rev-vdW-DF2 gives an interstitial N atom just below the stepped (321) surface of molybdenum (10.8 N/nm² adlayer (6 per cell), weakest-bound atom placed in its most stable position 2.15 to 4.3 Å beneath the surface, all others adsorbed) (remark: a whole plane shifted sideways, so it may depend on the slab's size) a ν$_{min}$(N) (lowest of 3 modes, fixed host) of 425 cm⁻¹, a wavenumber ν̃ of the second highest of three localised nitrogen vibrations in a static lattice of 458 cm⁻¹ and a highest of the three vibrational frequencies of N (host atoms fixed) of 748 cm⁻¹.
rev-vdW-DF2 predicts that atomic N on the Si-terminated C49-TiSi2(021) surface (axes a < c < b, the most weakly bound atom of an adsorbed layer of 9.8 N atoms/nm² (8 per cell), with the others left on the surface, most stable site) (remark: the real surface would probably be partly covered by its own adatoms; the layer reconstructs the surface, and other reconstructions may be lower; metastable, as a structure with one of the layer's atoms under the surface lies lower) has a ν$_{min}$(N) (lowest of 3 modes, fixed host) of 270 cm⁻¹, a wavenumber ν̃ of the second highest of three localised nitrogen vibrations in a static lattice of 411 cm⁻¹ and a highest of the three vibrational frequencies of N (host atoms fixed) of 779 cm⁻¹.
r2SCAN gives a single N atom inserted into amorphous TaC (single model, ground-state site, Ta neighbours (2.08, 2.15, 2.16, 2.26, 2.39 Å)) (remark: a learned potential made the glass) a nitrogen vibrational wavenumber in the fixed host (lowest of three modes) of 378 cm⁻¹, a frozen-host N vibrational frequency ν$_{2}$ (second of three in ascending order) of 498 cm⁻¹ and a highest of the three N vibrational frequencies with host atoms fixed of 607 cm⁻¹.